Calculated properties

the aqueous cleavage of the Si-O bond of Si(OH)2-O in the ring Si(OH)2O(SiH2O)2 (a cluster model of strained SiO2) by HF2⁻, 3 further explicit waters, etchant at 1 mol/L, associative path / ωB97M-V/C-PCM//B3LYP-D4 (remark: this method missed its lab check) / ΔG(separated reactants → reactant complex) at 25 °C 14.0 kJ/mol / Gibbs free energy of the first transition state (Si-F bond formation) relative to the separated reactants at 25 °C 40.8 kJ/mol / free energy ΔG of the reaction intermediate referenced to infinitely separated reactants (adduct, 25 °C) 31.4 kJ/mol / free energy of the second transition state (Si–O bond breaking and hydrogen transfer) with respect to the isolated reactants at 25 °C 36.0 kJ/mol / Gibbs free energy change from the separated reactants to the product complex at 25 °C -6.3 kJ/mol
aqueous hydrolysis of the silicon model compound Si(OH)3-SiH3 at the Si-Si bond, associative reaction in pure water with 6 more waters included explicitly / PBE0-D3(BJ)/SMD//B3LYP-D4 (remark: this method missed its lab check) / ΔG(separated reactants → reactant complex) at 25 °C 3.6 kJ/mol / free energy ΔG of the reaction intermediate referenced to infinitely separated reactants (adduct, 25 °C) 71.1 kJ/mol / Gibbs free energy of TS2 (Si–Si cleavage and H transfer) relative to the separated reactants at 25 °C 83.8 kJ/mol / Gibbs free energy change from the separated reactants to the product complex at 25 °C -89.7 kJ/mol